Simulation summary

[DFT-PBEsol] ordered Mg0.8Zn0.2O (R-3m), antimony-on-zinc substitution, 1/4 substitution (remark: doubtful: two programs disagree under PBEsol): substitutional energy = 4.55 eV
[MACE-MPA-0 (machine-learned potential)] ordered Ge0.5Si0.5O2 (I4_1md), tin-on-germanium substitution, 1/6 substitution: substitutional energy = 0.99 eV
[DFT-r2SCAN] ordered Ga0.5In1.5O3 (R3), silicon-on-indium substitution (site 2 of 3), 1/12 substitution: substitutional energy = -1.14 eV
[DFT-PBE] SnSiGe2 (Pm), In substituting for Si (site 1 of 3), 1 in 6 (remark: doubtful): substitutional energy = 0.29 eV